Calculated properties

Crystal, Space group, System, Functional, Remark, Electron effective mass [m_e]
trigonal GeBiSb₃S₇, "P3m1, #156", -, r²SCAN+rVV10, -, 0.24
KNaO, F-43m, -, DFT-PBEsol, -, 0.35
ScIn3O6, Cm, -, DFT-PBEsol, -, 0.24
SbBN2, R3, on the lattice of AlBN2, PBE+D3(BJ), -, 0.72
monoclinic ZrPtS₄, "P2/m, #10", -, DFT (LDA), -, 0.45
vacancy-ordered double perovskite cesium platinum iodide, -, +2.4% biaxial strain in the (111) plane, r²SCAN+rVV10, -, 0.38
hexagonal NaTaSeS, "P6̄m2, #187", -, DFT (LDA), -, 0.45
orthorhombic SnPbSeTe, "Pmn2₁, #31", -, rev-vdW-DF2, "doubtful: the k-points may have missed a band edge, or a crossing of bands", 0.17